Relaxed structures from a DFT study of Hf on Ag's site at the 1/2⟨110⟩ edge dislocation in Ag (Fm-3m)

They can include metastable forms and reference structures, such as a clean host or a free molecule. Learned potentials proposed many of the starting structures, and made any amorphous part.

The defect in the dipole's cell (Ag743Hf), relaxed in PBEsol with the first 500 atoms held:
744
Lattice="44.7243 0 0 0.0742 28.0606 2.4825 0 0 9.93" pbc="T T T"
Ag 2.851 1.278 0.74
Ag 17.828 1.309 0.727
Ag 5.831 1.37 0.713
Ag 8.823 1.406 0.7
Ag 11.834 1.407 0.698
Ag 14.84 1.382 0.706
Ag 26.768 0.944 0.816
Ag 29.738 0.881 0.825
Ag 32.713 0.858 0.827
Ag 35.686 0.871 0.828
Ag 38.652 0.923 0.821
Ag 41.619 1.02 0.801
Ag 23.794 1.052 0.793
Ag 44.594 1.149 0.772
Ag 20.813 1.187 0.76
Ag 2.205 8.219 0.763
Ag 18.615 8.267 0.823
Ag 4.942 8.344 0.886
Ag 15.89 8.344 0.969
Ag 7.666 8.354 1.034
Ag 10.408 8.318 1.119
Ag 13.159 8.323 1.093
Ag 7.291 3.689 1.427
Ag 10.323 3.689 1.405
Ag 13.361 3.683 1.412
Ag 16.388 3.652 1.448
Ag 22.384 3.413 1.539
Ag 1.283 3.509 1.516
Ag 19.396 3.549 1.497
Ag 4.277 3.631 1.471
Ag 36.99 10.206 1.524
Ag 39.812 10.262 1.542
Ag 28.304 3.215 1.581
Ag 31.247 3.175 1.585
Ag 34.188 3.17 1.587
Ag 37.128 3.201 1.586
Ag 25.353 3.294 1.567
Ag 40.073 3.27 1.574
Ag 43.03 3.377 1.551
Ag 42.62 10.367 1.566
Ag 0.684 10.513 1.605
Ag 39.712 17.345 1.584
Ag 3.462 10.659 1.667
Ag 6.243 10.733 1.748
Ag 17.342 10.686 1.708
Ag 42.49 17.479 1.653
Ag 0.55 17.631 1.697
Ag 3.353 17.748 1.724
Ag 6.171 17.817 1.743
Ag 14.646 17.824 1.748
Ag 9.02 10.729 1.817
Ag 11.79 10.718 1.832
Ag 14.562 10.723 1.789
Ag 8.997 17.844 1.758
Ag 11.822 17.844 1.761
Ag 8.808 5.973 2.09
Ag 11.844 5.965 2.076
Ag 14.892 5.957 2.115
Ag 17.975 5.896 2.209
Ag 5.738 5.956 2.161
Ag 41.464 5.625 2.344
Ag 23.972 5.651 2.331
Ag 44.409 5.737 2.311
Ag 21.005 5.773 2.288
Ag 2.676 5.865 2.253
Ag 29.819 5.511 2.363
Ag 32.726 5.492 2.366
Ag 35.631 5.503 2.367
Ag 38.542 5.545 2.361
Ag 26.904 5.562 2.354
Ag 38.371 12.588 2.378
Ag 41.173 12.672 2.41
Ag 43.964 12.809 2.443
Ag 7.437 27.154 2.445
Ag 10.408 27.176 2.444
Ag 13.383 27.163 2.445
Ag 2.026 12.96 2.481
Ag 4.818 13.067 2.527
Ag 40.976 19.775 2.482
Ag 40.269 26.726 2.541
Ag 43.249 26.849 2.509
Ag 1.503 26.981 2.479
Ag 19.326 27.015 2.471
Ag 4.472 27.089 2.455
Ag 16.354 27.112 2.452
Ag 7.614 13.105 2.576
Ag 10.404 13.104 2.605
Ag 13.193 13.098 2.594
Ag 15.985 13.076 2.55
Ag 43.745 19.926 2.555
Ag 1.839 20.052 2.575
Ag 4.688 20.14 2.578
Ag 7.549 20.188 2.581
Ag 10.413 20.203 2.584
Ag 13.275 20.193 2.583
Ag 34.289 26.625 2.573
Ag 37.287 26.649 2.564
Ag 1.36 1.215 3.238
Ag 4.34 1.331 3.207
Ag 19.32 1.252 3.226
Ag 7.325 1.394 3.187
Ag 10.328 1.41 3.181
Ag 13.339 1.399 3.183
Ag 16.335 1.353 3.197
Ag 34.17 7.833 3.171
Ag 37.033 7.854 3.174
Ag 39.893 7.911 3.177
Ag 42.737 8.008 3.181
Ag 0.821 8.142 3.21
Ag 39.749 14.986 3.238
Ag 28.253 0.907 3.305
Ag 31.225 0.865 3.309
Ag 34.2 0.86 3.31
Ag 37.169 0.891 3.308
Ag 25.282 0.993 3.289
Ag 40.134 0.966 3.295
Ag 22.304 1.118 3.26
Ag 43.105 1.082 3.269
Ag 19.987 8.192 3.252
Ag 3.578 8.291 3.299
Ag 42.539 15.107 3.282
Ag 0.601 15.26 3.319
Ag 17.251 8.322 3.375
Ag 6.304 8.363 3.445
Ag 3.395 15.386 3.351
Ag 6.198 15.457 3.383
Ag 9.004 15.478 3.409
Ag 11.808 15.476 3.415
Ag 14.612 15.46 3.395
Ag 0.195 22.325 3.434
Ag 3.134 22.431 3.405
Ag 6.052 22.502 3.391
Ag 8.961 22.537 3.387
Ag 11.866 22.54 3.388
Ag 14.774 22.515 3.392
Ag 14.527 8.338 3.522
Ag 41.941 22.197 3.485
Ag 9.034 8.334 3.572
Ag 11.785 8.315 3.603
Ag 38.895 22.092 3.571
Ag 5.781 3.67 3.93
Ag 8.806 3.692 3.894
Ag 11.843 3.686 3.887
Ag 14.876 3.675 3.91
Ag 23.871 3.349 4.037
Ag 41.549 3.32 4.047
Ag 44.516 3.442 4.017
Ag 20.892 3.481 4.002
Ag 2.778 3.575 3.977
Ag 17.894 3.609 3.955
Ag 38.402 10.228 4.015
Ag 41.218 10.309 4.035
Ag 26.83 3.249 4.058
Ag 29.776 3.19 4.066
Ag 32.718 3.168 4.068
Ag 35.658 3.181 4.069
Ag 38.599 3.23 4.064
Ag 44.016 10.436 4.065
Ag 2.073 10.59 4.115
Ag 41.101 17.405 4.104
Ag 4.852 10.708 4.189
Ag 15.952 10.715 4.233
Ag 43.88 17.557 4.16
Ag 1.949 17.695 4.195
Ag 4.76 17.789 4.216
Ag 7.584 17.835 4.234
Ag 10.41 17.846 4.244
Ag 13.234 17.837 4.239
Ag 43.327 24.556 4.23
Ag 1.575 24.684 4.197
Ag 4.529 24.784 4.176
Ag 7.472 24.844 4.168
Ag 16.298 24.805 4.175
Ag 10.412 24.866 4.168
Ag 13.353 24.854 4.169
Ag 7.633 10.738 4.27
Ag 10.406 10.721 4.314
Ag 13.175 10.72 4.3
Ag 37.328 24.352 4.319
Ag 40.337 24.427 4.273
Ag 16.433 5.937 4.64
Ag 7.278 5.972 4.6
Ag 10.327 5.968 4.559
Ag 13.363 5.963 4.571
Ag 19.499 5.839 4.736
Ag 4.199 5.92 4.693
Ag 28.363 5.532 4.842
Ag 31.273 5.498 4.847
Ag 34.178 5.494 4.849
Ag 37.086 5.52 4.848
Ag 25.441 5.602 4.827
Ag 40.001 5.581 4.837
Ag 22.495 5.708 4.795
Ag 42.932 5.678 4.812
Ag 1.173 5.801 4.769
Ag 39.773 12.623 4.877
Ag 42.57 12.736 4.909
Ag 0.633 12.886 4.944
Ag 39.609 19.711 4.902
Ag 2.988 27.04 4.948
Ag 5.954 27.127 4.931
Ag 14.869 27.143 4.93
Ag 17.839 27.069 4.942
Ag 8.922 27.17 4.926
Ag 11.896 27.174 4.927
Ag 3.421 13.022 4.986
Ag 6.216 13.094 5.035
Ag 42.354 19.851 5.01
Ag 38.779 26.68 5.037
Ag 41.759 26.784 5.008
Ag 44.739 26.916 4.976
Ag 20.815 26.952 4.968
Ag 9.01 13.107 5.078
Ag 11.798 13.101 5.087
Ag 14.588 13.092 5.058
Ag 0.425 19.994 5.052
Ag 3.261 20.101 5.06
Ag 6.118 20.168 5.062
Ag 8.981 20.199 5.065
Ag 11.844 20.201 5.067
Ag 14.705 20.178 5.064
Ag 35.791 26.632 5.053
Ag 44.594 1.149 5.736
Ag 20.813 1.187 5.725
Ag 2.851 1.278 5.705
Ag 17.828 1.309 5.692
Ag 5.831 1.37 5.678
Ag 8.823 1.406 5.665
Ag 11.834 1.407 5.663
Ag 14.84 1.382 5.671
Ag 35.602 7.84 5.655
Ag 38.464 7.878 5.658
Ag 41.318 7.954 5.66
Ag 44.147 8.07 5.673
Ag 2.206 8.219 5.728
Ag 41.145 15.039 5.744
Ag 26.768 0.944 5.781
Ag 29.738 0.881 5.79
Ag 32.713 0.858 5.792
Ag 35.686 0.87 5.793
Ag 38.651 0.923 5.786
Ag 41.619 1.02 5.766
Ag 23.794 1.052 5.758
Ag 18.615 8.267 5.788
Ag 43.932 15.184 5.784
Ag 1.997 15.329 5.818
Ag 4.796 15.429 5.849
Ag 4.942 8.344 5.851
Ag 15.89 8.344 5.934
Ag 7.601 15.472 5.88
Ag 10.407 15.479 5.898
Ag 13.21 15.471 5.89
Ag 43.437 22.262 5.939
Ag 1.668 22.382 5.9
Ag 4.594 22.471 5.879
Ag 7.507 22.523 5.871
Ag 10.414 22.542 5.87
Ag 13.32 22.531 5.872
Ag 16.231 22.489 5.879
Ag 7.666 8.354 5.999
Ag 40.428 22.137 6.005
Ag 10.408 8.318 6.084
Ag 13.159 8.323 6.058
Ag 4.277 3.631 6.436
Ag 7.291 3.689 6.392
Ag 10.324 3.689 6.37
Ag 13.361 3.683 6.378
Ag 16.388 3.652 6.413
Ag 28.304 3.215 6.546
Ag 25.353 3.294 6.532
Ag 40.073 3.27 6.54
Ag 22.384 3.413 6.504
Ag 43.03 3.377 6.516
Ag 1.283 3.509 6.481
Ag 19.396 3.549 6.462
Ag 36.99 10.206 6.489
Ag 39.812 10.262 6.507
Ag 42.62 10.367 6.531
Ag 39.712 17.345 6.549
Ag 31.247 3.175 6.55
Ag 34.188 3.17 6.552
Ag 37.128 3.201 6.55
Ag 0.684 10.512 6.57
Ag 3.462 10.659 6.632
Ag 42.49 17.479 6.618
Ag 8.942 24.859 6.65
Ag 6.243 10.733 6.713
Ag 17.343 10.687 6.673
Ag 0.55 17.631 6.662
Ag 3.353 17.748 6.689
Ag 6.171 17.817 6.708
Ag 8.997 17.844 6.723
Ag 11.822 17.844 6.725
Ag 14.646 17.824 6.713
Ag 41.834 24.489 6.733
Ag 0.092 24.622 6.695
Ag 3.054 24.738 6.667
Ag 6.001 24.819 6.653
Ag 14.825 24.834 6.654
Ag 17.773 24.765 6.664
Ag 11.883 24.864 6.651
Ag 9.02 10.73 6.781
Ag 11.79 10.718 6.797
Ag 14.563 10.723 6.754
Ag 38.835 24.379 6.779
Ag 11.843 5.965 7.041
Ag 5.738 5.956 7.126
Ag 8.807 5.973 7.055
Ag 14.893 5.957 7.08
Ag 2.676 5.865 7.218
Ag 17.974 5.896 7.174
Ag 29.819 5.511 7.328
Ag 32.726 5.492 7.331
Ag 35.631 5.503 7.332
Ag 38.542 5.546 7.326
Ag 26.904 5.562 7.319
Ag 41.464 5.625 7.309
Ag 23.972 5.651 7.296
Ag 44.409 5.737 7.276
Ag 21.005 5.773 7.252
Ag 38.371 12.589 7.343
Ag 41.173 12.673 7.375
Ag 43.964 12.809 7.408
Ag 2.026 12.96 7.446
Ag 40.976 19.775 7.447
Ag 1.503 26.981 7.444
Ag 19.326 27.015 7.436
Ag 4.472 27.089 7.42
Ag 16.354 27.112 7.416
Ag 7.437 27.154 7.41
Ag 10.408 27.176 7.409
Ag 13.383 27.163 7.411
Ag 4.818 13.067 7.492
Ag 7.614 13.105 7.541
Ag 15.985 13.076 7.515
Ag 43.745 19.926 7.52
Ag 1.839 20.052 7.54
Ag 4.688 20.14 7.543
Ag 7.549 20.188 7.546
Ag 10.413 20.203 7.549
Ag 13.275 20.193 7.548
Ag 34.289 26.625 7.538
Ag 37.287 26.649 7.529
Ag 40.269 26.726 7.506
Ag 43.249 26.849 7.474
Ag 10.404 13.104 7.57
Ag 13.192 13.098 7.559
Ag 10.327 1.41 8.146
Ag 13.339 1.398 8.148
Ag 34.17 7.833 8.136
Ag 37.033 7.854 8.139
Ag 39.893 7.911 8.141
Ag 42.737 8.008 8.146
Ag 22.304 1.118 8.225
Ag 43.105 1.082 8.234
Ag 1.36 1.215 8.203
Ag 4.34 1.331 8.172
Ag 19.32 1.252 8.191
Ag 7.325 1.394 8.152
Ag 16.335 1.353 8.162
Ag 0.821 8.142 8.175
Ag 19.987 8.192 8.217
Ag 39.749 14.986 8.203
Ag 42.539 15.107 8.247
Ag 28.253 0.907 8.27
Ag 31.225 0.865 8.274
Ag 34.2 0.86 8.275
Ag 37.169 0.891 8.273
Ag 25.282 0.993 8.254
Ag 40.134 0.966 8.26
Ag 3.578 8.291 8.264
Ag 17.251 8.322 8.34
Ag 0.601 15.26 8.284
Ag 3.395 15.386 8.316
Ag 6.198 15.457 8.348
Ag 6.304 8.363 8.41
Ag 9.004 15.478 8.374
Ag 11.808 15.476 8.38
Ag 14.612 15.46 8.36
Ag 41.941 22.198 8.45
Ag 0.196 22.325 8.399
Ag 3.134 22.43 8.37
Ag 6.052 22.502 8.356
Ag 8.961 22.537 8.352
Ag 11.866 22.54 8.353
Ag 14.774 22.515 8.357
Ag 9.034 8.333 8.537
Ag 14.527 8.338 8.487
Ag 38.895 22.092 8.536
Ag 11.785 8.315 8.568
Ag 2.778 3.575 8.942
Ag 17.894 3.609 8.92
Ag 5.782 3.67 8.895
Ag 8.805 3.692 8.86
Ag 11.843 3.686 8.852
Ag 14.877 3.675 8.874
Ag 26.83 3.249 9.023
Ag 29.776 3.19 9.031
Ag 32.718 3.168 9.033
Ag 35.658 3.181 9.034
Ag 38.599 3.23 9.029
Ag 23.871 3.349 9.002
Ag 41.55 3.319 9.012
Ag 44.516 3.442 8.982
Ag 20.893 3.481 8.967
Ag 38.402 10.228 8.98
Ag 41.218 10.309 9
Ag 44.016 10.436 9.03
Ag 2.073 10.59 9.08
Ag 41.101 17.405 9.068
Ag 43.88 17.557 9.124
Ag 4.529 24.783 9.141
Ag 7.472 24.844 9.133
Ag 16.298 24.805 9.14
Ag 10.413 24.866 9.133
Ag 13.353 24.854 9.134
Ag 4.852 10.708 9.154
Ag 7.633 10.737 9.235
Ag 15.952 10.715 9.198
Ag 1.949 17.695 9.159
Ag 4.761 17.789 9.18
Ag 7.584 17.835 9.198
Ag 10.41 17.847 9.208
Ag 13.234 17.837 9.203
Ag 40.337 24.427 9.238
Ag 43.327 24.556 9.195
Ag 1.575 24.684 9.162
Ag 10.405 10.721 9.279
Ag 13.175 10.721 9.265
Ag 37.328 24.352 9.284
Ag 10.328 5.968 9.524
Ag 13.363 5.963 9.535
Ag 16.434 5.937 9.606
Ag 7.278 5.973 9.566
Ag 1.173 5.801 9.734
Ag 19.5 5.839 9.701
Ag 4.199 5.92 9.658
Ag 28.363 5.532 9.807
Ag 31.273 5.498 9.812
Ag 34.178 5.494 9.814
Ag 37.086 5.52 9.813
Ag 25.441 5.602 9.792
Ag 40.001 5.581 9.802
Ag 22.495 5.708 9.76
Ag 42.932 5.678 9.777
Ag 39.773 12.623 9.842
Ag 42.57 12.736 9.874
Ag 0.633 12.886 9.909
Ag 39.609 19.711 9.866
Ag 44.739 26.916 9.94
Ag 2.988 27.04 9.912
Ag 20.815 26.952 9.932
Ag 5.954 27.127 9.895
Ag 14.869 27.143 9.894
Ag 17.839 27.069 9.906
Ag 8.921 27.17 9.89
Ag 11.896 27.174 9.892
Ag 3.421 13.022 9.951
Ag 6.216 13.094 10
Ag 9.01 13.106 10.043
Ag 14.588 13.092 10.023
Ag 42.354 19.851 9.974
Ag 0.425 19.994 10.016
Ag 3.261 20.101 10.024
Ag 6.118 20.168 10.026
Ag 8.981 20.199 10.029
Ag 11.844 20.201 10.031
Ag 14.705 20.178 10.028
Ag 35.791 26.632 10.017
Ag 38.779 26.68 10.001
Ag 41.759 26.784 9.972
Ag 11.798 13.101 10.052
Ag 35.602 7.84 10.62
Ag 38.464 7.878 10.623
Ag 41.318 7.954 10.625
Ag 44.147 8.07 10.638
Ag 41.145 15.039 10.708
Ag 43.932 15.184 10.748
Ag 1.997 15.329 10.782
Ag 4.796 15.429 10.813
Ag 7.601 15.472 10.844
Ag 4.595 22.471 10.843
Ag 7.507 22.523 10.835
Ag 10.414 22.542 10.834
Ag 13.32 22.531 10.836
Ag 16.231 22.489 10.843
Ag 10.406 15.479 10.862
Ag 13.21 15.471 10.854
Ag 43.437 22.262 10.903
Ag 1.668 22.382 10.864
Ag 40.428 22.137 10.969
Ag 3.054 24.739 11.631
Ag 6.002 24.819 11.617
Ag 14.825 24.834 11.618
Ag 17.773 24.765 11.628
Ag 8.943 24.859 11.614
Ag 11.883 24.864 11.615
Ag 38.835 24.379 11.743
Ag 41.834 24.489 11.697
Ag 0.092 24.622 11.659
Ag 21.37 8.112 0.733
Ag 28.516 10.222 1.53
Ag 31.339 10.191 1.513
Ag 34.164 10.189 1.512
Ag 25.702 10.289 1.553
Ag 22.903 10.405 1.585
Ag 20.122 10.562 1.634
Ag 25.827 17.379 1.592
Ag 23.043 17.518 1.642
Ag 20.263 17.665 1.699
Ag 17.462 17.769 1.724
Ag 30.031 19.7 2.214
Ag 32.78 19.721 2.152
Ag 35.524 19.694 2.204
Ag 32.759 12.558 2.337
Ag 35.565 12.557 2.349
Ag 27.299 19.707 2.345
Ag 38.249 19.675 2.345
Ag 27.154 12.6 2.395
Ag 29.957 12.568 2.353
Ag 24.357 12.705 2.421
Ag 21.569 12.854 2.455
Ag 18.779 12.995 2.498
Ag 24.565 19.812 2.481
Ag 25.291 26.758 2.535
Ag 22.302 26.888 2.504
Ag 21.794 19.962 2.551
Ag 18.979 20.081 2.574
Ag 16.132 20.156 2.579
Ag 31.279 26.632 2.572
Ag 28.278 26.671 2.559
Ag 31.308 7.835 3.17
Ag 25.595 7.933 3.178
Ag 28.447 7.867 3.172
Ag 22.767 8.041 3.195
Ag 28.583 14.948 3.193
Ag 31.375 14.934 3.155
Ag 34.164 14.928 3.151
Ag 36.955 14.932 3.188
Ag 25.787 15.014 3.241
Ag 22.996 15.145 3.284
Ag 20.207 15.296 3.32
Ag 17.413 15.406 3.359
Ag 20.63 22.359 3.434
Ag 17.692 22.456 3.404
Ag 23.61 22.232 3.487
Ag 26.66 22.117 3.579
Ag 29.735 22.072 3.653
Ag 32.779 22.069 3.678
Ag 35.818 22.061 3.654
Ag 32.775 17.316 3.923
Ag 35.546 17.301 3.95
Ag 27.108 10.24 4.027
Ag 29.928 10.2 4.002
Ag 32.751 10.19 3.992
Ag 35.578 10.192 3.999
Ag 24.3 10.338 4.05
Ag 27.222 17.332 4.027
Ag 30.016 17.31 3.961
Ag 38.322 17.309 4.025
Ag 21.511 10.484 4.088
Ag 24.425 17.438 4.095
Ag 18.732 10.632 4.15
Ag 21.658 17.593 4.158
Ag 18.864 17.723 4.193
Ag 16.055 17.801 4.22
Ag 22.226 24.589 4.227
Ag 19.252 24.716 4.193
Ag 31.261 24.349 4.345
Ag 34.299 24.344 4.348
Ag 28.233 24.378 4.313
Ag 25.218 24.461 4.27
Ag 31.399 19.714 4.648
Ag 34.153 19.712 4.647
Ag 31.36 12.559 4.825
Ag 34.164 12.554 4.821
Ag 36.969 12.567 4.845
Ag 28.66 19.692 4.754
Ag 36.887 19.674 4.75
Ag 25.754 12.649 4.885
Ag 28.556 12.584 4.851
Ag 22.959 12.773 4.92
Ag 25.935 19.736 4.898
Ag 20.172 12.928 4.956
Ag 17.382 13.044 5.006
Ag 23.189 19.883 5.005
Ag 20.395 20.026 5.049
Ag 26.783 26.703 5.034
Ag 23.797 26.818 5.002
Ag 17.559 20.123 5.058
Ag 29.776 26.645 5.052
Ag 32.783 26.625 5.056
Ag 29.983 14.935 5.649
Ag 32.773 14.929 5.63
Ag 35.56 14.926 5.649
Ag 29.876 7.846 5.654
Ag 32.741 7.829 5.651
Ag 27.019 7.89 5.661
Ag 24.178 7.98 5.667
Ag 21.368 8.109 5.696
Ag 38.353 14.95 5.695
Ag 27.185 14.968 5.697
Ag 24.387 15.067 5.742
Ag 21.598 15.22 5.784
Ag 18.81 15.358 5.823
Ag 16.012 15.439 5.859
Ag 22.118 22.293 5.939
Ag 19.158 22.411 5.9
Ag 25.129 22.169 6.007
Ag 28.205 22.098 6.093
Ag 37.354 22.067 6.1
Ag 31.261 22.069 6.152
Ag 34.295 22.064 6.157
Ag 31.397 17.312 6.424
Ag 34.161 17.309 6.407
Ag 28.517 10.22 6.493
Ag 31.343 10.183 6.476
Ag 34.165 10.189 6.476
Ag 25.702 10.287 6.517
Ag 22.898 10.395 6.547
Ag 28.617 17.313 6.463
Ag 36.932 17.296 6.467
Ag 25.821 17.369 6.531
Ag 20.121 10.562 6.599
Ag 23.041 17.511 6.62
Ag 20.262 17.663 6.656
Ag 17.462 17.768 6.69
Ag 23.721 24.521 6.73
Ag 20.738 24.655 6.689
Ag 32.78 24.347 6.833
Ag 35.817 24.342 6.819
Ag 26.724 24.403 6.777
Ag 29.747 24.358 6.817
Ag 32.776 19.719 7.114
Ag 30.029 19.709 7.172
Ag 35.525 19.691 7.17
Ag 29.964 12.554 7.314
Ag 32.762 12.554 7.303
Ag 35.565 12.558 7.314
Ag 27.297 19.71 7.309
Ag 38.249 19.676 7.309
Ag 27.154 12.604 7.351
Ag 24.349 12.689 7.381
Ag 21.566 12.85 7.421
Ag 24.564 19.805 7.443
Ag 18.779 12.996 7.463
Ag 21.798 19.959 7.516
Ag 18.977 20.08 7.537
Ag 16.132 20.156 7.544
Ag 31.278 26.631 7.538
Ag 28.277 26.668 7.526
Ag 25.292 26.754 7.501
Ag 22.306 26.884 7.468
Ag 31.307 7.836 8.136
Ag 25.595 7.933 8.144
Ag 28.447 7.867 8.138
Ag 31.378 14.93 8.116
Ag 34.165 14.927 8.119
Ag 22.768 8.041 8.161
Ag 28.589 14.94 8.151
Ag 36.954 14.931 8.152
Ag 25.779 15.003 8.198
Ag 22.992 15.14 8.245
Ag 20.208 15.296 8.288
Ag 17.413 15.406 8.323
Ag 20.632 22.358 8.396
Ag 17.692 22.455 8.37
Ag 26.662 22.124 8.537
Ag 23.613 22.232 8.452
Ag 29.741 22.084 8.615
Ag 32.773 22.067 8.644
Ag 35.818 22.06 8.618
Ag 30.025 17.312 8.918
Ag 32.802 17.313 8.888
Ag 35.557 17.3 8.915
Ag 27.108 10.246 8.989
Ag 29.927 10.203 8.967
Ag 32.752 10.187 8.958
Ag 35.578 10.193 8.964
Ag 24.301 10.341 9.015
Hf 27.22 17.341 8.991
Ag 38.329 17.309 8.99
Ag 21.51 10.48 9.054
Ag 18.732 10.633 9.116
Ag 24.414 17.438 9.068
Ag 21.63 17.595 9.123
Ag 18.852 17.724 9.159
Ag 16.048 17.802 9.184
Ag 25.221 24.457 9.236
Ag 22.224 24.591 9.19
Ag 19.252 24.716 9.157
Ag 34.298 24.342 9.311
Ag 28.232 24.375 9.282
Ag 31.265 24.353 9.314
Ag 31.405 19.714 9.615
Ag 34.153 19.711 9.609
Ag 28.672 19.704 9.728
Ag 36.887 19.675 9.717
Ag 28.556 12.581 9.817
Ag 31.36 12.559 9.789
Ag 34.163 12.554 9.789
Ag 36.969 12.567 9.809
Ag 25.754 12.649 9.852
Ag 22.96 12.774 9.884
Ag 20.173 12.929 9.924
Ag 25.927 19.759 9.87
Ag 17.383 13.045 9.97
Ag 23.184 19.887 9.974
Ag 20.392 20.026 10.011
Ag 17.56 20.124 10.025
Ag 29.775 26.644 10.017
Ag 32.786 26.626 10.021
Ag 26.783 26.704 9.999
Ag 23.799 26.816 9.966
Ag 29.876 7.849 10.619
Ag 32.74 7.831 10.617
Ag 27.019 7.894 10.624
Ag 24.178 7.983 10.632
Ag 29.982 14.936 10.616
Ag 32.77 14.931 10.596
Ag 35.561 14.926 10.615
Ag 38.354 14.949 10.66
Ag 27.185 14.967 10.666
Ag 24.39 15.071 10.71
Ag 21.603 15.223 10.751
Ag 16.011 15.439 10.825
Ag 18.81 15.359 10.787
Ag 22.116 22.297 10.903
Ag 19.16 22.411 10.863
Ag 25.117 22.189 10.981
Ag 28.198 22.1 11.07
Ag 31.253 22.068 11.12
Ag 34.295 22.065 11.119
Ag 37.353 22.067 11.066
Ag 31.398 17.316 11.373
Ag 34.162 17.31 11.381
Ag 36.933 17.297 11.43
Ag 28.622 17.316 11.452
Ag 26.723 24.408 11.747
Ag 23.713 24.533 11.698
Ag 20.737 24.655 11.655
Ag 32.78 24.345 11.798
Ag 35.816 24.343 11.784
Ag 29.746 24.358 11.785
